DFT results

- GaLaOS₂ in Pca2₁, #29: r2SCAN meta-GGA hole mass (along c) 1.2 m_e, hole mass (along a) 1.2 m_e, hole mass (along b) 1.8 m_e
- MgY₂S₄ in Pnma, #62: r2SCAN meta-GGA hole mass (along a) 0.44 m_e, hole mass (along b) 1.1 m_e, hole mass (along c) 1.6 m_e
- AgTeO₃ in P2₁/c, #14: r2SCAN meta-GGA hole mass (at 19° from the normal to the bc plane) 4.8 m_e, hole mass (at 19° from c) 5.6 m_e, hole mass (along b) 6.1 m_e
- C₁₆H₁₆O₃ in P1̄, #2: r²SCAN+rVV10 hole mass (at 6° from b) 7.2 m_e, hole mass (at 19° from the normal to the ab plane) 42 m_e